Q: What does PBEsol give for O6 Pb2 Sn1 Zr1 (Pmm2, orthorhombic)?
A: The hole effective mass (harmonic mean over directions) is 0.633 m_0.